With DD-PBE0 on HSE06 geometries, we obtain for a Ti–F defect pair (Ti(Hf)–F(O)) in polar orthorhombic HfO2 (Pca21) (charge 0, spin 1/2, on the O site with 3 Hf at a mean 2.10 Å, about C1 symmetry, nucleus: O with 1 Ti at 2.09 Å and 3 Hf at 2.11 to 2.21 Å, 2.09 Å from the atom with the most spin) (remark: the electron may be partly the host's own) an isotropic ¹⁷O hyperfine constant A_iso of 2.48 MHz, a uniaxial hyperfine constant b of the oxygen-17 nucleus (A∥ = a + 2b) of -1.39 MHz, a CQ(¹⁷O) of -1.23 MHz and an atomic spin population (Voronoi partitioning) of 0.004 electrons.
Calculations on an In atom (with a share of the trapped electrons; neighbours O at 2.12, 2.28, 2.34, 2.38 and 2.43 Å; nearest metal Zn at 2.77 Å; 2.74 Å from the defect) at interstitial H (charge -1; as a hydroxyl; nearest metals Zn at 2.5 Å, In at 2.5 Å, Zn at 2.5 Å, Zn at 2.6 Å and In at 2.7 Å) in amorphous indium gallium zinc oxide with an atomic ratio of In:Ga:Zn = 2:1:3 with LAK on r²SCAN geometries (remark: such values missed their lab check, which had only other elements; a learned potential made the glass; it may ionize in a larger cell; metals trap two of the electrons, and in HSE06 such forms are almost never as stable as charge +1) yield a ¹¹⁵In NMR quadrupolar coupling parameter C_Q of -338 MHz and an EFG asymmetry parameter η of 0.41.
Calculations on an O atom (bonded to 2 In and 1 Ga at 1.82 to 2.18 Å) in amorphous In-Ga oxide (In:Ga = 1:2) (defect-free, quenched sample 8) with r2SCAN (remark: such values missed their lab check; a learned potential made the glass) yield a NQCC C_Q for ¹⁷O of 5.19 MHz and an EFG asymmetry parameter η of 0.32.
With r²SCAN on HSE06 geometries, we obtain for Ti on Zr's site in monoclinic ZrO2 (P21/c) (charge -1, spin 1/2, about C1 symmetry, nucleus: Ti with 7 O at 2.03 to 2.34 Å, part of the defect and with the most spin) (remark: transition-metal guests' couplings missed their lab check; the orbital term is left out, and may be large; in a test radical the isotropic part was over 25% off the all-electron value) a dipolar hyperfine constant T for ⁴⁷Ti (A∥ = a_iso + 2T) of 15.5 MHz.
Calculations on Hf on Si's site next to interstitial F in α-quartz SiO2 (P3221) (net spin 1 μB at charge 0 and 0 μB at charge -1, in a metastable form at charge 0) with HISS (remark: this method missed its lab check) yield a (0/-1) charge transition level above the VBM of 2.35 eV and a (0/-1) charge transition level below the CBM of 6.62 eV.
With r2SCAN, we obtain for cleavage through a sheet of V on Ta sites in the (10-10) plane of TaN (P-6m2) (WC-type structure, 2.95 V per nm² or 1 per 4 primitive cells of the plane, neutral cell, cut between atomic planes 1.70 Å apart, with N outermost on one side and Ta on the other) (remark: r2SCAN probably overstates the clean faces' magnetism) a tensile stress across the cleavage plane when rigidly opened by 2.2 Å of 4.04 GPa.
Calculations on a Ga atom (bonded to 4 O; 3.10 Å from the defect) at an O vacancy (charge +2; the missing O was bonded to 2 Ga and 1 Zn; nearest metals Ga at 2.5 Å, Zn at 2.7 Å, Ga at 2.7 Å, Ga at 2.9 Å and Ga at 3.1 Å) in amorphous In-Ga-Zn oxide (In:Ga:Zn = 1:2:1) with HSE06 on r²SCAN geometries (remark: such values missed their lab check; a learned potential made the glass) yield a ⁷¹Ga quadrupole coupling constant (C_Q) of 10.4 MHz.
With HSE06, we obtain for a Mg–C defect pair (Mg(B)–C(N)) in c-BN (charge +1, spin 1/2, about C1 symmetry, nucleus: N with 4 B at 1.55 to 1.57 Å, 2.39 Å from the atom with the most spin) (remark: probably depends on the cell's size) a ¹⁴N principal hyperfine coupling constant (smallest in magnitude) of 0.88 MHz, a ¹⁴N A-tensor eigenvalue of intermediate magnitude of 0.94 MHz, a principal ¹⁴N hyperfine coupling constant of largest magnitude of 12.7 MHz and a core spin-polarisation contribution to the ¹⁴N Fermi contact term of -3.83 MHz.
With r²SCAN+rVV10//rev-vdW-DF2, we obtain for the reaction Si2Cl6* → 2 SiCl3* on Ni/Si-terminated NiSi(111) precovered with 0.6 iPr-dad per nm² (1.54 nm² cell, iPr-dad: 1,4-diisopropyl-1,4-diazabutadiene) (remark: the same calculation in rev-vdW-DF2 missed its lab check on clean surfaces' barriers; only an estimate, as no saddle converged; the clean surface's cell may differ in width; the clean surface's value is doubtful) a transition-state energy relative to that on the clean surface, both referenced to the gas phase of -0.39 eV.
Calculations on H interstitial in an Ru(0001)/amorphous Al2O3/Ru(0001) stack (distance 3.4 Å to the electrode's outermost atomic plane, interface 1, in the a-Al2O3 layer, 10.5×10¹³ cm⁻²) with r2SCAN (remark: one site in one model; only one void was searched; not checked against measurements) yield a defect formation energy at the electrode Fermi level, referenced to H2 molecules of 0.47 eV.
With r2SCAN, we obtain for antimony substituted on a Si site at the CSL interface between C54-type TiSi2(001) and Ta-terminated WC-type TaN(0001) (substituting on the most open Si site, one solute atom per 1.38 nm², matched at 7:19 surface cells, rotated by 4.2°, TaN strained by -1.2% and -1.8%, with a the shortest axis and c the longest) (remark: not checked against measurements; an idealized interface, with no sites tried inside the TaN; the host has moments that may be an artifact) a segregation energy relative to a substitutional site in bulk TiSi2 (negative = favorable segregation) of -0.23 eV.
With DD-r²SCAN, we obtain for a vacancy–vacancy defect pair (V(Te)–V(Te)) in ZnTe (ground-state structure at each charge state q) (remark: not checked against measurements) a lowest principal value of the force dipole tensor at defect charge q = +2, Fermi level at the top of the valence band (positive when it dilates the crystal) of 3.7 eV, an elastic dipole tensor, middle principal component, q = +2, EF at VBM, positive if the defect expands the lattice of 7.4 eV and a P_max(q = +2, EF = E_VBM), largest eigenvalue of the elastic dipole tensor (positive = expansion) of 8.6 eV.
Calculations on an O atom (bonded to 4 Zn; 3.58 Å from the defect) at interstitial H (charge +1; as a hydroxyl; nearest metals Zn at 2.4 Å, Zn at 2.4 Å, Zn at 2.5 Å, Zn at 2.5 Å and In at 3.0 Å) in amorphous In-Zn oxide (In:Zn = 1:3) with LAK on r²SCAN geometries (remark: such values missed their lab check; a learned potential made the glass; includes a lasting rearrangement of the glass) yield a NQCC C_Q for ¹⁷O of -1.46 MHz.
Calculations on the first transition state in the aqueous cleavage of the Si-C bond of Si(OSiH3)2(OH)-CH3 (a cluster model of a low-k organosilicate) by water (helped by NH3) (3 further explicit waters, etchant at 1 mol/L, associative path; at this point: Si-O forms and H transfer) with B3LYP-D4/C-PCM yield a Si–C distance to the leaving group of 1.870 Å, a magnitude of the imaginary frequency ν‡ of 625 cm⁻¹, a forming Si–O bond distance of 1.962 Å and an angle of the bond being formed to the leaving-group bond of 88 deg.
Calculations on a Ti–Ca defect pair (Ti(Ga)–Ca(Ga)) in beta-Ga2O3 (charge +1, spin 1/2, on the Ga site with 6 O at a mean 2.00 Å and the Ga site with 6 O at a mean 2.00 Å, about C1 symmetry, nucleus: Ca with 6 O at 2.14 to 2.30 Å, part of the defect, 2.3 Å from the atom with the most spin) with r²SCAN on HSE06 geometries (remark: the sign means little, as η is near 1) yield a quadrupole coupling constant e²qQ/h of ⁴³Ca of -3.71 MHz.
Calculations on the ligand transfer F* + Ga(CH3)3 → CH3* + GaF(CH3)2, which hands CH3 to a top Al atom (originally bonded to 4 F and 2 O) on amorphous-state AlOF (lateral cell area of 1.39 nm²) with transition-state theory on HSE06-D3(BJ)//r²SCAN+rVV10 (remark: r2SCAN+rVV10 missed its lab check on barriers; a higher saddle may lie on the way; a lower path may exist; one site of one small amorphous model; the barrier may be largely the molecule's release from another site; the products lie above the transition state; the starting site has a lower form) yield a log10 of the rate coefficient in s⁻¹ for crossing the activation barrier from the adsorbed state, 150 °C of 1.6, a log10 of the rate coefficient in s⁻¹ for crossing the activation barrier from the adsorbed state, 250 °C of 3.6 and a log10 of the rate coefficient in s⁻¹ for crossing the activation barrier from the adsorbed state, 350 °C of 4.9.
With r²SCAN+rVV10, we obtain for a metal–ferroelectric–metal stack (P4mm PbZr0.5Ti0.5O3 (001) film, TiN (001) electrodes, short-circuited) (16 cation planes thick, ending in (Zr,Ti)O2 below and PbO above, ordered alloy, rock-salt TiN strained to fit the film, abrupt single-domain model, polarized toward the top interface, at the interface that the polarization points away from) (remark: not checked against measurements; the electrode is strained by up to 5.5%) an interfacial O–Ti contact density (O in the film, Ti in the electrode) of 12.6 per nm², a min. contact length (film O to electrode Ti) of 2.00 Å, an average contact length d_avg from oxygen in the film to titanium in the electrode of 2.01 Å, an interfacial Zr–N contact density (Zr in the film, N in the electrode) of 3.1 per nm², a min. contact length (film Zr to electrode N) of 2.36 Å and an average contact length d_avg from zirconium in the film to nitrogen in the electrode of 2.36 Å.
Calculations on an ordered alloy with antimony at a site fraction x = 1/16 on the copper sublattice of Cu (Fm-3m) (Cu15Sb, no net charge, symmetry Im-3m, stretched along [110], other stresses zero) with RPBE yield a Cauchy stress at 8.8% tensile strain of 3.37 GPa and a Cauchy stress at 10% tensile strain of 2.98 GPa.
With PBE0-D3(BJ)//ωB97X-D3(BJ), we obtain for the vapor-phase conversion of SiH3I and AlH3 into SiH4 and AlH2I by exchange of ligands (remark: not checked against measurements) an activation enthalpy at 298 K relative to the separated reactants on the singlet surface of -8.4 kJ/mol.
With rev-vdW-DF2, we obtain for Al(N(CH3)2)3 adsorbed on Al/Ni-terminated NiAl(110) precovered with 2.4 acac per nm² (1.64 nm² cell, acac: acetylacetonate) (remark: this method missed its lab check on clean surfaces) an adsorption energy ΔE_ads (exothermic negative) of -0.57 eV and a change in adsorption energy relative to the clean surface (positive = weaker binding) of 2.00 eV.
Calculations on chd* → cyclo[CH2CHCHCHCHCH]* + H* on Ru(0001) at a CO precoverage of 7.9 nm⁻² (1.02 nm² cell, chd: 1,3-cyclohexadiene) with rev-vdW-DF2 (remark: this method missed its lab check on clean surfaces' barriers) yield an Ea from the adsorbed reactant of 0.04 eV and a transition-state energy relative to that on the clean surface, both referenced to the gas phase of 0.66 eV.
With PBE0-D3(BJ)/SMD//B3LYP-D4, we obtain for Si–C bond breaking by OH⁻ ions in aqueous solution for SiF3–C6H5, a cluster model of an unexposed or plasma-treated low-k dielectric film (3 added explicit waters, c(etchant) = 1 mol/L, along the associative path) (remark: this method missed its lab check) a free-energy difference at 25 °C (first intermediate, an adduct, minus separated reactants) of -55.7 kJ/mol, a Gibbs energy of the Si–O bond-forming transition state (TS2) at 25 °C measured from the reactants at infinite separation of -13.5 kJ/mol, a relative Gibbs energy of the adduct INT2 (25 °C, separated reactants as zero) of -11.8 kJ/mol, a G_rel(TS3) referenced to separated reactants, Si-C bond cleavage plus H transfer, 25 °C of 71.2 kJ/mol and a ΔG of the product complex vs. separated reactants (25 °C) of -147.3 kJ/mol.
With HSE06, we obtain for interstitial H near the interface of pseudomorphic Si on Si0.75Ge0.25(001) (6.8 Å into the Si from interface 1, bonded to 2 Si at charge +1, bonded to 1 Si at charge -1, Fermi level at the VBM of Si0.75Ge0.25, against H2 molecules) (remark: one site in one model; not checked against measurements) a defect formation energy E_f for q = 0 of 1.74 eV and a defect formation energy E_f for q = -1 of 2.20 eV.
Calculations on the etch step *Ga + *OH + HBr(g) → *Ga-Br + H2O(g) (HBr turning OH into H2O) on GaN(0001), with OH on three in four of the top Ga atoms and H2O on the rest (1.05 nm² cell) with ωB97M-V//r²SCAN+rVV10 (remark: not checked against measurements; a better way to the gas may need less; a higher saddle may lie on the way; other bonds change too; the polar slab has an unscreened field; the saddle covers only a later part of the step; the saddle may be that of another motion; the surface is metastable, as it has a lower form) yield an overall energy barrier, desorption included (largest energy rise from any state to any later state) of 0.19 eV.